DFT results

Within r2SCAN meta-GGA, W substituting for Hf in Sc3HfPd4 in R-3m (1 in 4) is found to have a lattice constant a of 4.650 Å, a lattice constant c of 22.76 Å, a mean distance from the doped site to its 8 nearest neighbours of 2.981 Å and a change in volume per atom of -1.686 %.
Cu2GeS3 in Imm2, orthorhombic was studied in vdW-DF2, where its density of states within about 0.4 eV of the Fermi level equals 0.143 states/eV per atom.